| Compound | Symmetry | Case | Functional | Remark | Result | lab value |
|---|---|---|---|---|---|---|
| KYTe2 | P-3m1 | - | SG4 | - | static dielectric constant 13.5 | - |
| FLaS$_{2}$Sr | P4/nmm | - | PBEsol | doubtful: the gap is so narrow that the bands may be inverted | mean electron effective mass 0.40 m_e | - |
| BiSbSe$_{3}$ | Pmn2$_{1}$ | - | r2SCAN+D4 | - | volume 28.5 Å³/atom | - |
| La2OCl | R-3m | - | LAK | - | volume 22.4 Å³/atom | - |
| Zr6MoW3 | Amm2 | - | r2SCAN+D3(BJ) | - | density of states within about 0.2 eV of the Fermi level 1.379 states/eV per atom | - |
| Ni3C | R-3c | - | LDA | doubtful: it includes the strain energy of another functional's geometry | formation energy 0.01 eV/atom | Ni3C (hexagonal, R-3c): formation enthalpy 36 kJ/mol (298 K) |
| CdO$_{2}$Se$_{2}$Sr$_{2}$Zn | Cm | at the lattice parameters of Sr$_{2}$ZnCdO$_{2}$Te$_{2}$ | DD-r2SCANH | - | calculated band gap 3.17 eV | - |
| Au$_{2}$GeSe$_{3}$ | Imm2 | - | HSE06 | - | formation energy -0.07 eV/atom | - |
| Sr3Ti2ZrO9 | P-3m1 | +1.2% biaxial strain in the (0001) plane | evGW@r2SCAN | - | calculated smallest direct gap 4.921 eV | - |
| HgTe | P3221 | -1% biaxial strain in the (11-20) plane | HSE06 | - | lowest optical phonon at the zone centre (negative if imaginary) 17.30 cm⁻¹ | - |
| CuNi | Pmma | - | PBEsol | - | volume 10.8 Å³/atom | - |
| CuMnP$_{4}$ | P2/m | - | r2SCAN | - | volume 13.8 Å³/atom | - |
| CMg$_{2}$ | Fm$\bar{3}$m | +1.5% (001) biaxial strain | BLYP | - | volume 14.1 Å³/atom | - |
| Cs2PbSb2 | Ibam | - | HSE06 | - | density 4.791 g/cm³; mean distance to the nearest neighbour 3.344 Å; lattice constant a 8.201 Å; lattice constant b 15.71 Å; lattice constant c 7.711 Å; mean distance from Pb to its 4 nearest neighbours 2.923 Å | - |
| Bi$_{2}$Sb$_{2}$TiZr$_{3}$ | P3m1 | - | r2SCAN-L | - | formation energy -0.48 eV/atom | - |
| AgF | P6$_{3}$/mmc | +1.2% (0001) biaxial strain | PBEsol | - | calculated band gap 0.00 eV | unstrained AgF (phase not stated): band gap 2.8 eV (single crystal, indirect) |
| FN$_{3}$Sr | P2$_{1}$/m | - | PET-MAD-S 1.6+D3(BJ) (machine-learned potential) | without LO-TO splitting | highest zone-center phonon frequency 2175 cm-1 | - |
| CaIn$_{2}$Te$_{4}$ | Cccm | - | TASK | - | calculated smallest direct gap 1.817 eV | - |
| CNNb$_{2}$Zr$_{2}$ | P3m1 | at the lattice parameters of Ta$_{2}$Nb$_{2}$CN | PBEsol | - | lowest optical phonon at the zone centre (negative if imaginary) 67.69 cm⁻¹ | - |
| PdSe$_{4}$Te | P2/m | - | r2SCAN | - | volume 24.0 Å³/atom | - |
| Mo$_{5}$W | P4/mmm | - | HSE06 | - | formation energy 0.00 eV/atom | - |
| CdAlSiN3 | P21 | - | evGW0@r2SCAN | - | calculated smallest direct gap 4.458 eV | - |
| GaSbZr$_{6}$ | Pm$\bar{3}$ | - | PBEsol | - | formation energy -0.40 eV/atom | - |
| NbMoS3Se | P3m1 | +1.5% uniaxial strain along [11-20], other dimensions held | HSE06+D3(BJ) | - | calculated band gap 0.00 eV | - |